{"formula": "alpha-TeO2", "sg": "P41212", "case": "Mn on Te's site", "xc": "DFT-HSE06", "shortest Mn–O separation, defect charge -1 [Å]": 1.85, "distance of the Mn atom from the lattice site, charge -1 [Å]": 0.47, "shortest Mn–O separation, defect charge -2 [Å]": 2.01, "distance of the Mn atom from the lattice site, charge -2 [Å]": 0.17}